formula & space group & system & functional & result \\
\hline
TiNbCo6 & Fm-3m & V substituting for Ti, 1 in 4 & DFT-r2SCAN & DOS near EF (about ±0.4 eV) 0.929 states/eV per atom \\
LaAu3As2 & P-1 & Ba substituting for La, 1 in 4 & DFT-PBEsol & DOS near EF (about ±0.4 eV) 0.261 states/eV per atom \\
CoAg2Cu & Cm & - & DFT (LDA) & DOS near EF (about ±0.4 eV) 0.791 states/eV per atom; spin polarization near EF -62.42 %; largest atomic spin magnetic moment 1.642 μ_B \\
YZr2Ga9 & P4/mmm, no. 123 & neutral vacancy on the Ga sublattice (site 3 of 4), 24-atom cell & BEEF-vdW & DOS near EF (about ±0.4 eV) 0.367 states/eV per atom \\
PtNi2Si3 & R3m, no. 160 & - & DFT-PBEsol & DOS near EF (about ±0.4 eV) 0.414 states/eV per atom \\
TiNb3Co8 & P3m1, no. 156 & Zr replacing Nb (next to 12 Co and 4 Nb), 1 in 9 & DFT-PBEsol & DOS near EF (about ±0.4 eV) 1.428 states/eV per atom; spin polarization near EF -7.54 %; total spin moment ms of the cell 10.24 μ_B; largest atomic spin magnetic moment 0.664 μ_B \\
Mo3Pd13 & Amm2, no. 38 & neutral vacancy on the Mo sublattice (next to 1 Mo and 11 Pd), 32-atom cell & HISS & DOS near EF (about ±0.4 eV) 0.539 states/eV per atom \\
Ti5O & C2/c & - & r2SCAN+D3(BJ)-ATM & DOS near EF (about ±0.4 eV) 0.761 states/eV per atom \\
CaPt2In7 & I4/mmm & neutral In vacancy (12-fold site), 30-atom cell & vdW-DF-cx & DOS near EF (about ±0.4 eV) 0.421 states/eV per atom \\
YTi2Co3 & P4/mmm, no. 123 & Hf replacing Ti, 1 in 8 & AM05 & DOS near EF (about ±0.4 eV) 1.043 states/eV per atom; spin polarization near EF -2.02 %; total spin moment ms of the cell 1.908 μ_B; largest atomic spin magnetic moment 0.335 μ_B \\
RaPtBiO6 & P312, no. 149 & - & DFT (LDA) & DOS near EF (about ±0.4 eV) 0.630 states/eV per atom \\
Au8Al3 & R-3c, no. 167 & - & r2SCAN+SOC & DOS near EF (about ±0.4 eV) 0.193 states/eV per atom \\
Y2IrPt3Al4 & P-4m2, no. 115 & Ta replacing Y, 1 in 8 & TM & DOS near EF (about ±0.4 eV) 0.544 states/eV per atom \\
Pt3S3TeSe2 & Cm, no. 8 & - & r2SCAN+SOC & DOS near EF (about ±0.4 eV) 0.167 states/eV per atom \\
HfTi2VN4 & P4mm & neutral V-on-Hf antisite, 32-atom cell & DFT-PBEsol & DOS near EF (about ±0.4 eV) 0.576 states/eV per atom; spin polarization near EF 0.64 %; total spin moment ms of the cell 0.222 μ_B; largest atomic spin magnetic moment 0.266 μ_B \\
TaIr & Pmma, no. 51 & In replacing Ta (site 1 of 2), 1 in 12 & DFT-r2SCAN & DOS near EF (about ±0.4 eV) 0.693 states/eV per atom \\